a free-standing (100) film of 8 cation layers cut from rock salt (Fm-3m) GaN, 2×2 cell, with 2 HF taken up on each face per 36 Å² cell; r2SCAN+rVV10 (remark: not checked against measurements; the film left that phase as it relaxed, and what it became depends on the search); mean bond distance for surface fluorine with 1 nearest-neighbour cation: 1.78 Å; mean q_Bader of surface F bound to 1 cation: -0.74 e; average bond length d_avg of surface N coordinated to 4 metal atoms: 1.96 Å; avg. Bader charge of surface N (CN = 4): -1.61 e; average M–NH bond length for surface NH coordinated to 3 cations: 1.98 Å; mean Bader charge of surface μ_3-NH: -1.03 e